Computed values

We ran HSE06 hybrid DFT on InTaO4 (space group Cmc21) and found that its calculated E_g is 3.88 eV.

We ran HSE06 hybrid DFT on Sc4RhCo3 (space group P4/mmm) and found that its calculated E_g is 0.00 eV.

We ran DFT-LDA on HfZr2Se6 (space group P-3m1) (remark: doubtful: it relaxed to a cell whose proportions differ from the given one's by over 8%) and found that its calculated E_g is 0.00 eV.

When Sc6NiZn5 (space group Immm) is calculated with DFT-LDA, the calculated E_g is 0.00 eV.

We ran revPBE0 on AgHg2GaTe4 (space group I-42m) and found that its calculated E_g is 1.18 eV.

When YMgAl4 (space group F-43m) (lattice parameters set to CaMgAl4 values) is calculated with HSE06 hybrid DFT, the calculated E_g is 0.00 eV.

We ran HISS on Cu2CoSn (space group F-43m) (lattice parameters set to Au2CoSn values) and found that its calculated E_g is 0.00 eV.

When CsCuAs (space group C2/m) (ε_biax = -1.5% in the (100) plane) is calculated with GGA-PBEsol, the calculated E_g is 0.00 eV.